Computed values

Within HSE06 hybrid DFT, Mn₅V(PO₄)₆ in P1, No. 1 is found to have a theoretical minimum vertical gap between the valence and conduction bands of 2.19 eV.